Computed values

We ran r2SCAN on Ra2YTaO6 (Fm-3m, No. 225) and found that its enthalpy of formation is -3.41 eV atom⁻¹.
We ran r2SCAN+rVV10 on Pb2MnTcO6 (P63mc) and found that its magnetic moment per atom is 0.00 μB/atom.
When LiMg2Mn5Ge4 (P4mm) is calculated with r2SCAN, the calculated density is 5.07 g/cc, the decomposition energy ΔEd (compound minus competing phases) is 21 meV/atom, the energy of cohesion is 3.30 eV atom⁻¹ and the Fermi-level density of states is 0.38 per eV per atom.
When BaZn5P4 (R3m, No. 160) is calculated with r2SCAN+rVV10, the enthalpy of formation is -0.49 eV atom⁻¹.
We ran HSE06 on elemental silicon (Si) and found that its calculated band gap is 1.14 eV. Experimentally, Si (Fd-3m) has a band gap of 1.14 eV (diamond, 298 K).
We ran HSE06 on Tl2SnTe2 (P1) and found that its calculated minimum direct energy gap is 0.83 eV.
We ran r2SCAN on HfPtGe (Pnma) and found that its V/N is 16.8 A^3/atom.
We ran r2SCAN+rVV10 on AgVCl6 (P42/m, No. 84) and found that its enthalpy of formation is -1.11 eV atom⁻¹.